Relaxed structures from a DFT study of As on Al's site at the Al core of the perfect 60° dislocation in AlAs (F-43m)

They can include metastable forms and reference structures, such as a clean host or a free molecule. Learned potentials proposed many of the starting structures, and made any amorphous part.

The defect in the dipole's cell (Al287As289), relaxed in r2SCAN:
576
Lattice="18.933 -19.7561 -0.9002 22.6942 19.7561 0.4501 0 0 16.0645" pbc="T T T"
As 24.788 -0.439 -0.248
As 23.021 -3.709 -0.015
Al 18.331 -2.873 -0.027
Al 25.327 -2.863 -0.018
As 20.884 -6.992 0.147
Al 23.192 -6.17 0.119
As 16.09 -3.748 0.068
As 30.373 -3.415 0.139
As 20.664 -16.872 0.208
Al 23.039 -16.036 0.205
As 23.204 -13.566 0.229
Al 25.565 -12.77 0.24
As 25.622 -10.275 0.213
Al 20.94 -9.455 0.211
Al 27.964 -9.436 0.248
As 27.976 -6.911 0.176
Al 16.267 -6.191 0.217
Al 30.315 -5.988 0.236
Al 16.138 -16.054 0.263
As 16.288 -13.6 0.325
Al 18.593 -12.749 0.261
As 18.634 -10.291 0.262
Al 14.069 -9.49 0.387
As 14.01 -7.063 0.395
Al 11.625 -3.011 0.425
Al 32.922 -2.779 0.415
As 11.118 -0.632 0.353
As 11.78 -10.305 0.514
Al 9.462 -6.377 0.625
As 33.654 -0.398 0.586
As 40.479 -0.437 0.61
Al 36.018 0.418 0.614
As 7.141 -7.06 0.736
As 9.451 -3.994 0.754
As 36.527 2.844 0.772
Al 5.167 -2.841 0.888
Al 32.199 3.97 0.919
Al 34.487 7.041 0.896
As 32.159 6.363 1.003
As 5.747 -0.426 1.081
Al 8.188 0.34 1.08
Al 1.222 0.448 1.053
As 30.31 0.902 1.105
As 8.855 2.759 1.131
Al 29.843 10.285 1.116
As 29.884 3.277 1.204
Al 11.358 3.462 1.248
As 11.33 6.012 1.229
Al 27.568 7.096 1.216
As 13.673 9.456 1.239
As 27.538 9.516 1.223
As 25.32 6.191 1.32
Al 13.662 6.934 1.298
As 20.682 9.448 1.333
Al 16.021 10.275 1.307
Al 22.989 10.292 1.308
As 16.09 12.762 1.303
As 23.048 12.751 1.331
Al 18.45 13.567 1.346
Al 25.353 13.613 1.292
As 16.249 2.843 1.429
Al 25.456 3.747 1.381
As 18.41 6.153 1.372
Al 20.719 6.985 1.368
As 18.656 16.033 1.402
As 25.537 16.066 1.37
Al 21.034 16.885 1.412
As 14.415 -0.526 1.524
As 23.215 2.863 1.481
Al 18.558 3.686 1.463
Al 16.658 0.391 1.631
As 21.356 -0.438 1.729
Al 23.617 0.426 1.726
As 28.286 -0.291 1.766
As 19.519 -3.714 2.004
As 26.64 -3.604 2.035
Al 21.798 -2.877 1.965
As 24.416 -6.958 2.141
Al 19.704 -6.17 2.147
Al 14.916 -2.915 2.056
Al 28.998 -2.726 2.078
Al 19.549 -16.034 2.223
Al 22.055 -12.736 2.237
As 22.112 -10.265 2.221
Al 24.443 -9.443 2.211
As 17.423 -7.016 2.225
Al 26.744 -6.106 2.16
As 17.215 -16.904 2.261
As 19.725 -13.573 2.262
Al 15.179 -12.753 2.344
As 29.124 -10.322 2.271
Al 17.488 -9.466 2.275
As 31.482 -6.888 2.269
As 15.2 -10.313 2.38
Al 12.864 -6.267 2.42
Al 33.865 -6.139 2.404
As 12.739 -3.849 2.414
As 34.028 -3.657 2.45
Al 10.632 -9.536 2.545
Al 36.465 -2.872 2.511
Al 32.567 0.736 2.462
As 10.604 -7.134 2.609
As 37.018 -0.446 2.638
Al 39.398 0.421 2.626
Al 6.053 -6.214 2.767
Al 8.449 -3.105 2.8
Al 35.488 3.761 2.785
As 6.135 -3.781 2.872
As 33.169 3.051 2.91
As 35.574 6.191 2.884
Al 31.025 7.108 3.049
As 9.017 -0.733 3.103
As 2.301 -0.41 3.052
Al 4.681 0.442 3.086
As 5.243 2.874 3.11
Al 7.677 3.629 3.135
As 30.996 9.515 3.103
As 7.787 6.123 3.153
As 28.728 6.335 3.211
Al 10.161 6.904 3.218
Al 12.508 10.333 3.228
Al 26.408 10.326 3.245
As 12.664 2.732 3.287
Al 28.742 3.929 3.265
As 14.884 6.13 3.327
Al 24.169 7.013 3.333
As 17.194 9.445 3.323
As 24.125 9.463 3.311
Al 19.525 10.269 3.341
As 26.441 12.761 3.287
Al 21.926 13.579 3.348
Al 13.133 0.266 3.433
As 26.58 2.932 3.42
Al 14.99 3.643 3.399
As 21.887 6.162 3.383
Al 17.215 6.967 3.368
As 19.596 12.736 3.35
As 22.134 16.038 3.408
Al 24.473 16.916 3.392
As 19.767 2.86 3.495
Al 22.046 3.707 3.475
As 17.882 -0.441 3.686
Al 20.15 0.413 3.696
As 24.861 -0.413 3.758
Al 27.085 0.549 3.758
As 23.032 -3.696 4
Al 18.33 -2.874 3.989
Al 25.34 -2.849 4.01
Al 23.197 -6.162 4.135
As 16.09 -3.748 4.084
As 20.663 -16.873 4.222
Al 23.038 -16.037 4.219
As 23.203 -13.566 4.244
As 25.62 -10.276 4.228
Al 20.941 -9.452 4.226
As 20.888 -6.987 4.161
As 27.97 -6.914 4.19
Al 16.267 -6.192 4.233
Al 30.306 -5.995 4.248
As 30.343 -3.427 4.161
Al 16.115 -16.056 4.271
As 16.28 -13.6 4.339
Al 25.564 -12.771 4.254
Al 18.588 -12.75 4.275
As 18.634 -10.29 4.277
Al 27.962 -9.439 4.26
Al 14.068 -9.492 4.403
As 14.009 -7.065 4.411
Al 11.626 -3.012 4.442
Al 32.861 -2.748 4.427
As 11.12 -0.632 4.37
As 11.781 -10.311 4.531
Al 9.463 -6.377 4.643
As 40.484 -0.442 4.615
As 33.373 -0.299 4.559
Al 35.867 0.449 4.6
As 7.142 -7.06 4.753
As 9.452 -3.994 4.771
As 36.488 2.852 4.782
Al 5.168 -2.842 4.904
Al 34.486 7.034 4.918
Al 32.17 3.937 4.984
As 32.168 6.337 5.028
As 5.75 -0.428 5.096
Al 8.19 0.339 5.096
Al 1.225 0.447 5.063
As 8.855 2.758 5.147
Al 29.845 10.285 5.134
As 29.917 3.123 5.193
As 11.331 6.012 5.244
Al 27.572 7.101 5.235
As 27.539 9.519 5.24
Al 11.358 3.462 5.263
As 25.322 6.199 5.343
Al 13.662 6.934 5.314
As 13.673 9.456 5.255
Al 16.021 10.275 5.322
Al 22.99 10.291 5.327
As 23.049 12.749 5.348
As 16.091 12.762 5.315
Al 25.355 13.61 5.312
As 16.25 2.843 5.446
Al 25.444 3.756 5.43
As 18.411 6.152 5.39
Al 20.72 6.985 5.388
As 20.683 9.447 5.35
Al 18.452 13.565 5.359
As 18.658 16.029 5.412
As 25.539 16.063 5.387
Al 21.035 16.881 5.424
As 14.416 -0.526 5.542
As 23.21 2.862 5.501
Al 18.56 3.686 5.481
Al 16.659 0.391 5.65
As 21.369 -0.436 5.736
Al 23.633 0.426 5.728
As 28.262 -0.364 5.794
As 19.522 -3.712 6.019
Al 21.802 -2.875 5.981
As 26.622 -3.652 6.058
Al 14.917 -2.915 6.072
Al 28.966 -2.767 6.115
Al 19.54 -16.036 6.233
As 22.106 -10.272 6.236
Al 24.436 -9.454 6.227
As 17.426 -7.012 6.241
As 24.403 -6.974 6.158
Al 19.707 -6.167 6.162
Al 26.73 -6.134 6.18
Al 30.218 0.939 6.154
As 17.202 -16.903 6.266
As 19.72 -13.575 6.276
Al 22.05 -12.741 6.251
As 29.124 -10.32 6.285
Al 17.492 -9.462 6.291
As 31.482 -6.884 6.282
Al 15.189 -12.743 6.365
As 15.205 -10.305 6.397
Al 12.864 -6.268 6.436
Al 33.864 -6.126 6.407
As 12.74 -3.85 6.431
As 34.027 -3.637 6.434
Al 36.465 -2.864 6.514
Al 10.633 -9.538 6.562
As 10.605 -7.136 6.625
As 36.979 -0.432 6.586
Al 39.377 0.424 6.607
Al 6.054 -6.216 6.785
Al 8.448 -3.106 6.816
Al 32.649 0.698 6.751
Al 35.514 3.783 6.825
As 6.135 -3.782 6.889
As 35.589 6.208 6.908
As 33.224 3.061 6.956
As 9.016 -0.733 7.121
As 2.306 -0.41 7.062
Al 4.684 0.443 7.099
As 5.243 2.874 7.124
Al 31.03 7.103 7.065
As 30.998 9.511 7.119
Al 7.677 3.63 7.151
Al 28.771 3.93 7.212
As 7.787 6.124 7.168
As 28.732 6.334 7.224
Al 10.161 6.905 7.233
Al 12.509 10.336 7.243
As 12.663 2.731 7.303
As 14.883 6.13 7.343
As 17.194 9.444 7.337
As 24.126 9.465 7.331
Al 26.412 10.317 7.268
As 26.443 12.755 7.306
Al 13.131 0.265 7.449
As 26.608 2.909 7.429
Al 14.989 3.642 7.415
As 21.891 6.161 7.402
Al 17.214 6.966 7.384
Al 24.172 7.016 7.356
Al 19.524 10.269 7.357
As 19.596 12.736 7.365
Al 21.925 13.579 7.363
As 22.135 16.037 7.422
Al 24.473 16.917 7.406
As 19.768 2.859 7.514
Al 22.047 3.704 7.498
As 17.891 -0.439 7.701
Al 20.162 0.413 7.71
As 24.817 -0.434 7.784
Al 27.039 0.493 7.755
As 23.025 -3.706 8.018
Al 18.332 -2.873 8.005
Al 25.333 -2.867 8.027
As 16.092 -3.747 8.1
As 20.66 -16.872 8.231
Al 23.036 -16.037 8.232
As 25.62 -10.278 8.244
Al 20.94 -9.454 8.243
As 20.884 -6.991 8.178
As 27.974 -6.919 8.208
Al 16.268 -6.19 8.249
Al 23.192 -6.17 8.152
As 30.362 -3.424 8.181
Al 16.132 -16.054 8.295
As 23.202 -13.567 8.258
Al 25.563 -12.773 8.27
Al 18.592 -12.749 8.293
As 18.634 -10.29 8.294
Al 27.963 -9.441 8.278
Al 30.312 -5.993 8.267
As 16.288 -13.599 8.358
Al 14.069 -9.491 8.421
As 14.01 -7.064 8.428
As 11.119 -0.633 8.387
As 11.782 -10.308 8.549
Al 11.625 -3.013 8.458
Al 32.912 -2.769 8.453
As 40.478 -0.435 8.602
Al 35.999 0.428 8.645
Al 9.462 -6.38 8.659
As 33.626 -0.382 8.673
As 7.142 -7.065 8.769
As 9.451 -3.996 8.787
As 36.52 2.852 8.811
Al 5.167 -2.84 8.919
Al 34.486 7.036 8.939
Al 32.181 3.937 9.004
As 32.169 6.339 9.05
As 5.748 -0.426 9.112
Al 8.188 0.34 9.113
Al 1.221 0.448 9.065
As 8.854 2.759 9.162
As 29.914 3.127 9.187
Al 29.845 10.278 9.151
Al 11.358 3.463 9.279
As 11.33 6.012 9.26
Al 13.661 6.935 9.329
Al 27.585 7.073 9.261
As 13.673 9.457 9.27
As 27.544 9.498 9.261
Al 16.02 10.277 9.332
Al 22.987 10.293 9.344
As 16.089 12.766 9.32
Al 25.353 13.614 9.326
Al 25.467 3.742 9.437
As 18.41 6.153 9.405
As 25.328 6.187 9.359
Al 20.718 6.986 9.403
As 20.681 9.448 9.366
As 23.047 12.751 9.365
Al 18.449 13.57 9.37
As 18.658 16.036 9.416
As 25.537 16.067 9.402
Al 21.035 16.886 9.434
As 16.248 2.843 9.462
As 23.224 2.859 9.519
Al 18.557 3.686 9.497
As 14.416 -0.527 9.556
Al 16.659 0.39 9.663
As 21.367 -0.437 9.76
As 28.271 -0.367 9.798
Al 23.632 0.422 9.761
As 19.52 -3.713 10.036
Al 21.799 -2.877 9.998
Al 30.289 0.889 9.997
As 26.625 -3.655 10.074
Al 14.916 -2.915 10.088
Al 28.971 -2.765 10.128
Al 24.438 -9.455 10.243
As 24.404 -6.976 10.174
Al 19.705 -6.169 10.179
Al 26.731 -6.136 10.196
As 17.226 -16.902 10.286
Al 19.555 -16.034 10.251
As 19.727 -13.574 10.293
Al 22.055 -12.74 10.268
As 22.108 -10.272 10.253
As 29.123 -10.324 10.302
Al 17.491 -9.463 10.308
As 17.424 -7.013 10.257
As 31.483 -6.891 10.301
Al 15.19 -12.745 10.381
As 15.205 -10.307 10.414
Al 33.869 -6.15 10.427
As 12.739 -3.85 10.447
Al 12.863 -6.269 10.453
As 34.048 -3.675 10.459
Al 36.484 -2.872 10.534
Al 10.63 -9.54 10.579
As 10.604 -7.137 10.642
As 37.087 -0.455 10.622
Al 39.439 0.42 10.632
Al 32.695 0.673 10.719
Al 6.052 -6.213 10.798
Al 8.447 -3.105 10.832
Al 35.51 3.776 10.842
As 6.133 -3.78 10.904
As 35.59 6.203 10.925
As 33.22 3.049 10.98
As 9.015 -0.732 11.137
As 2.294 -0.406 11.074
Al 4.676 0.444 11.113
As 5.24 2.874 11.139
Al 31.029 7.096 11.085
As 30.997 9.505 11.138
Al 7.675 3.629 11.166
As 7.786 6.122 11.184
As 28.746 6.284 11.249
Al 10.16 6.903 11.25
As 12.662 2.732 11.319
Al 28.806 3.863 11.278
As 24.125 9.462 11.344
Al 12.508 10.333 11.26
Al 26.409 10.323 11.274
As 26.44 12.759 11.319
As 26.616 2.9 11.449
Al 14.989 3.643 11.431
As 14.883 6.131 11.359
As 21.888 6.161 11.415
Al 17.213 6.969 11.399
Al 24.172 7.01 11.367
As 17.192 9.448 11.351
Al 19.522 10.273 11.371
As 19.592 12.741 11.378
Al 21.922 13.584 11.378
As 22.131 16.044 11.436
Al 24.47 16.92 11.422
Al 13.132 0.266 11.464
As 19.768 2.86 11.527
Al 22.048 3.705 11.508
As 17.882 -0.442 11.716
Al 20.151 0.412 11.724
As 24.852 -0.43 11.807
Al 27.088 0.494 11.787
As 23.026 -3.705 12.034
Al 18.33 -2.874 12.021
Al 25.336 -2.868 12.042
As 16.09 -3.749 12.116
As 20.884 -6.991 12.194
As 27.975 -6.92 12.224
Al 23.193 -6.17 12.167
As 30.366 -3.424 12.196
As 20.667 -16.872 12.253
Al 16.141 -16.054 12.309
Al 23.04 -16.037 12.251
As 23.205 -13.567 12.276
Al 25.565 -12.773 12.287
Al 18.595 -12.748 12.309
As 18.636 -10.29 12.31
As 25.621 -10.279 12.26
Al 20.941 -9.454 12.259
Al 27.964 -9.441 12.294
Al 16.266 -6.192 12.266
Al 30.313 -5.99 12.282
As 16.292 -13.599 12.373
Al 14.067 -9.495 12.436
As 14.008 -7.067 12.444
As 11.119 -0.632 12.402
Al 11.625 -3.011 12.473
Al 32.924 -2.784 12.458
As 11.779 -10.316 12.565
As 33.709 -0.422 12.614
As 40.497 -0.438 12.643
Al 36.051 0.419 12.639
Al 9.461 -6.377 12.674
As 7.14 -7.059 12.783
As 9.451 -3.994 12.802
As 36.532 2.849 12.823
Al 5.165 -2.84 12.936
Al 32.157 3.91 13.027
Al 34.48 7.027 12.953
As 5.741 -0.425 13.127
Al 8.183 0.34 13.128
Al 1.232 0.448 13.094
As 32.164 6.317 13.067
As 8.852 2.759 13.179
Al 29.842 10.287 13.161
As 29.929 3.016 13.27
Al 11.356 3.462 13.296
As 11.329 6.012 13.277
Al 13.661 6.934 13.346
Al 27.575 7.088 13.251
As 13.672 9.456 13.288
As 27.539 9.509 13.265
As 16.091 12.757 13.345
Al 25.352 13.614 13.341
Al 25.463 3.736 13.448
As 18.409 6.154 13.42
As 25.326 6.184 13.369
Al 20.718 6.987 13.417
As 20.68 9.451 13.381
Al 16.021 10.272 13.353
Al 22.987 10.295 13.356
As 23.045 12.754 13.379
Al 18.45 13.565 13.391
As 18.663 16.03 13.441
As 25.534 16.068 13.418
As 16.249 2.844 13.477
As 23.218 2.86 13.529
Al 18.558 3.687 13.511
Al 21.039 16.886 13.455
As 14.415 -0.526 13.573
Al 16.658 0.391 13.68
As 21.357 -0.439 13.768
As 28.295 -0.373 13.849
Al 23.618 0.422 13.758
Al 21.798 -2.878 14.012
As 19.518 -3.714 14.051
As 26.622 -3.661 14.088
Al 14.917 -2.914 14.105
Al 28.965 -2.762 14.137
As 24.402 -6.979 14.19
Al 19.705 -6.17 14.195
Al 26.728 -6.137 14.209
As 17.223 -16.903 14.306
Al 19.554 -16.035 14.27
As 19.726 -13.575 14.31
Al 22.054 -12.741 14.285
As 22.107 -10.273 14.269
As 29.123 -10.321 14.32
Al 17.491 -9.463 14.323
Al 24.437 -9.456 14.259
As 17.424 -7.014 14.274
As 31.483 -6.887 14.318
Al 15.192 -12.746 14.395
As 15.205 -10.307 14.429
Al 33.87 -6.147 14.448
Al 30.306 0.83 14.397
Al 12.864 -6.267 14.468
As 12.739 -3.849 14.463
As 34.048 -3.67 14.482
Al 10.631 -9.535 14.591
Al 36.483 -2.873 14.553
Al 32.77 0.608 14.613
As 10.604 -7.133 14.657
As 37.067 -0.454 14.659
Al 39.428 0.419 14.662
Al 6.052 -6.214 14.814
Al 8.447 -3.105 14.848
As 6.133 -3.78 14.92
Al 35.516 3.773 14.852
As 35.592 6.201 14.938
As 33.236 3.012 14.978
As 2.298 -0.407 15.103
Al 4.679 0.444 15.135
Al 31.018 7.115 15.079
As 30.995 9.521 15.148
As 9.014 -0.732 15.151
As 5.242 2.875 15.159
Al 7.676 3.63 15.184
Al 28.767 3.94 15.205
As 7.787 6.124 15.202
As 12.663 2.732 15.335
As 28.722 6.345 15.256
Al 10.16 6.905 15.268
Al 12.508 10.335 15.278
Al 26.41 10.32 15.289
As 26.441 12.757 15.333
Al 14.989 3.643 15.447
As 14.883 6.13 15.375
As 21.889 6.161 15.43
Al 17.214 6.967 15.416
Al 24.171 7.013 15.377
As 17.193 9.446 15.371
As 24.125 9.464 15.357
Al 19.523 10.271 15.389
As 19.593 12.739 15.399
Al 21.923 13.583 15.397
Al 24.47 16.92 15.441
Al 13.131 0.266 15.481
As 19.767 2.86 15.543
As 26.614 2.894 15.458
Al 22.046 3.704 15.521
As 22.131 16.042 15.458
As 17.886 -0.44 15.733
Al 20.155 0.413 15.741
Al 27.012 0.463 15.756
